DFT results

Q: What does DD-r2SCAN give for a pair made of substitutional N on the O site and substitutional N on the O site in monoclinic hafnium oxide (P2_1/c) (on the O site with 3 Hf neighbours at a mean 2.08 Å and the O site with 3 Hf neighbours at a mean 2.08 Å, net spin 2 μB at charge +2 and 1 μB at charge +1) (remark: the spin is unsure; such values missed their lab check)?
A: The spectral width of the emission at T = 0 K (e⁻ capture, initial q = +2) is 0.56 eV.